Computed values

According to DFT-PBEsol, rhombohedral ordered AlAs0.2Sb0.8 (space group R3m) (under 6 GPa) has a lowest optical phonon frequency at Γ (imaginary shown as negative) of 31.83 1/cm.
At the RPA@r2SCAN level, orthorhombic Ta2Mo (space group Fmmm) shows a formation enthalpy of -0.06 eV/atom.
At the HISS level, rhombohedral Rb3WO3F3 (space group R3) ([1-100]–[11-20] shear strain: +4.5%) shows a theoretical min. direct gap of 6.934 eV.
According to DFT-HSE06, orthorhombic Rb2TaNbO6 (space group Imm2) (lattice parameters set to K2TaNbO6 values) has a theoretical band gap Eg of 3.39 eV.
According to DFT-HSE06, tetragonal ZnAl2Se4 (space group P-42m) has a theoretical band gap Eg of 3.09 eV. In experiments on ZnAl2Se4 (I-4), the band gap is 3.5 eV (single crystal, 298 K).
According to DFT-PBEsol, hexagonal YHfN (space group P-6m2) has a lowest optical phonon frequency at Γ (imaginary shown as negative) of 51.44 1/cm.
At the DFT-PBEsol level, tetragonal HfTiWN3 (space group I4mm) (remark: without LO-TO splitting) shows a maximum zone-center phonon frequency (no LO-TO splitting) of 651 1/cm.
At the r2SCAN+SOC level, tetragonal ScTiP (space group P4/nmm) shows a volume of 16.6 Å³/atom.
According to rMS-RPBEl, ScHf3Zr2 (space group P-62m) has a density of states within about 0.2 eV of the Fermi energy of 0.654 states/eV per atom.
At the r2SCAN+D3(BJ)-ATM level, tetragonal Ti2NbSn (space group P4/mmm) shows a density of states within about 0.2 eV of the Fermi energy of 0.691 states/eV per atom and a mean magnitude of the group velocity on the Fermi surface of 3.771 10⁵ m/s.
According to DFT-r2SCAN, tetragonal SrPdAl3 (space group I4mm) ([001]–[110] shear strain: +2.25%) has a density of states within about 0.2 eV of the Fermi energy of 0.416 states/eV per atom, a strain energy of 1.364 meV atom⁻¹ and a shear component of the stress tensor of 0.958 GPa.
At the SG4 level, tetragonal BeZnS2 (space group P-4m2) shows a me* of 0.40 m₀.
At the DFT-PBEsol level, orthorhombic Lu3NbN4 (space group Cmmm) (lattice parameters set to Sc3NbN4 values) shows an EPC constant λ of 0.525 and an electron mean free path at 300 K of 9.542 nm.
At the DFT (LDA) level, orthorhombic Cs2Li2TiTe4 (space group C222) (remark: doubtful) shows an ε∞ (isotropic average) of 5.062 and an orientationally averaged refractive index in the long-wavelength limit of 2.250.
According to DFT (LDA), cubic Ba2OsH6 (space group Fm-3m) has a formation enthalpy of -0.68 eV/atom.
At the MACE-MPA-0 (machine-learned potential) level, tetragonal NbMnRu2 (space group P4/mmm) shows a bulk modulus B of 240 GPa.